Computed values

With rev-vdW-DF2, we obtain for B1 P1 in Fmm2, #42 (remark: doubtful) a unit-cell edge length b of 7.347 angstrom.